Simulation summary

| crystal | space group | case | functional | remark | E_f [eV/atom] | experimental value |
|---|---|---|---|---|---|---|
| RbTlI₂ | R3̄m | - | optB86b-vdW | doubtful: it includes the strain energy of another functional's geometry | -1.3 | - |
| 1T-TiSSe | P3m1 | two-dimensional (2D) nanosheet, 1 ML | rev-vdW-DF2 | - | -1.2 | - |
| Ni₃RuCo₄Si₃Ge | Pm | - | r²SCAN | - | -0.3 | - |
| γ2-Cr₅Al₈ | - | - | MACE-MPA-0 (machine-learned potential) | - | -0.1 | formation enthalpy -197 kJ/mol, or -0.157 eV/atom (γ2) |